## MgRuGa [No. 38]
r2SCAN results
states at the Fermi level per eV per atom of its element (Ru 4d): 0.76
states at the Fermi level per eV per atom of its element (Ga 4s): 0.020
states at the Fermi level per eV per atom of its element (Ga 4p): 0.28

## Yb<sub>4</sub>Ge<sub>3</sub>Si [No. 25]
r2SCAN results
states at the Fermi level per eV per atom of its element (Yb 5d): 0.61
states at the Fermi level per eV per atom of its element (Yb 4f): 0.96
states at the Fermi level per eV per atom of its element (Ge 4s): 0.018
states at the Fermi level per eV per atom of its element (Ge 4p): 0.22
states at the Fermi level per eV per atom of its element (Si 3p): 0.21